optB88-vdW//r2SCAN+rVV10 run on amorphous SiO2 with 4.1 OH per nm², carrying the product of O-H* + MoCp2H2 → O-MoH(C5H5)2* + H2, H2 adsorbed, lateral cell area: 1.45 nm² (remark: not checked against measurements; one patch of a glass that a learned potential made; the precursor's own reaction is doubtful; the slab has a lower form) finished: adsorption energy of the intact molecule, negative when bound = -0.16 eV
rev-vdW-DF2//r2SCAN+rVV10 run on bare (0001) face of ruthenium, (cyclopentadienyl)tris(dimethylamido)hafnium adsorbed on a full inhibitor layer of diethyl sulfide (bound by Et2S → C2H5S* + C2H5*; 2.5 per nm²), less one molecule per cell,, lateral cell area: 1.57 nm² (remark: not checked against measurements) finished: adsorption energy of the intact molecule, negative when bound = -1.47 eV
optB88-vdW//r2SCAN+rVV10 run on bare (110) face of tungsten, dicarbonyl(methylcyclopentadienyl)(nitrosyl)molybdenum adsorbed on a full inhibitor layer of acetylacetone (enol) (bound by Hacac → C5H7O2* + ½ H2; 2.7 per nm²), lateral cell area: 1.48 nm² (remark: not checked against measurements) finished: adsorption energy of the intact molecule, negative when bound = -0.70 eV
HSE06-D3(BJ)//r2SCAN+rVV10 run on amorphous Si₃N₄ with surface densities of 4.3 NH₂ and 4.3 NH per nm², MoO2Cl2 adsorbed on a full inhibitor layer of phenol (bound by phenol → C6H5O* + H*; 1.7 per nm²), less one molecule per cell,, lateral cell area: 1.16 nm² (remark: not checked against measurements; one patch of a glass that a learned potential made; the slab has a lower form) finished: adsorption energy of the intact molecule, negative when bound = -1.71 eV
ωB97M-V//r2SCAN+rVV10 run on amorphous Al₂O₃ surface with an OH density of 7.2 nm⁻², Mo(CO)6 adsorbed on a full inhibitor layer of benzotriazole (bound by benzotriazole + OH* → C6H4N3* + H2O; 3.6 per nm²), less one molecule per cell,, lateral cell area: 1.11 nm² (remark: not checked against measurements; includes a rearrangement of the surface; one patch of a glass that a learned potential made; the slab has a lower form) finished: adsorption energy of the intact molecule, negative when bound = -0.88 eV